formula; system; functional; remark; charge state stable throughout the band gap of amorphous InGa3Zn2O8 [e]
W_Hf defect near the interface between amorphous HfO2 and the amorphous InGa3Zn2O8 beneath it; 0.6 Å from interface 2 in a-HfO2, coordinated by 6 O; r²SCAN; "one site in one model; shallow levels aren't counted"; 2